BeAlNi2 in Fm-3m
functional: PET-OMAD-S (machine-learned potential)
average volume per atom: 10.3 Å3/atom